Q: What does r²SCAN+rVV10 give for Mo8O23 (space group P2/c) (no spin)?
A: The shear modulus is 51.6 GPa and the Young's modulus is 134 GPa.

Task: estimate the r²SCAN result for Cd3CuKS4 (space group Cm).
Answer: calculated least direct gap 0.92 eV

Q: What does HSE give for CdBe4SrAs4 (space group P-3m1)?
A: The volume is 17.9 Å³ per atom.

Task: estimate the r²SCAN+U result for CoRbO2 (space group P21).
Answer: energy of formation -1.37 eV per atom

Task: estimate the r²SCAN+rVV10 result for CoCsCl4 (space group P21/c).
Answer: energy of formation -1.43 eV per atom

Q: What does r²SCAN give for Ti4BaO9 (space group Pmmn)?
A: The energy of formation is -3.37 eV per atom.

Q: What does r²SCAN give for CsCd2PCl2 (space group P-4m2)?
A: The volume is 30.4 Å³ per atom.

Q: What does HSE give for HfNa2F6 (space group P-62m)?
A: The calculated band gap is 9.78 eV.

Task: estimate the r²SCAN+rVV10 result for Sn2ScKS6 (space group C2/m).
Answer: mass that the first step takes up as O2 3.1 %

Task: estimate the r²SCAN result for TlAl(SO4)2 (space group P-3m1).
Answer: density 4.06 g/cm³, energy above competing phases 36 meV/atom and cohesive energy 4.68 eV/atom

Task: estimate the r²SCAN+D4 result for GaAsO3 (space group R3m).
Answer: calculated band gap 3.55 eV

Q: What does r²SCAN give for FeMn2CrP4 (space group Cc)?
A: The density is 5.78 g/cm³ and the cohesive energy is 4.01 eV/atom.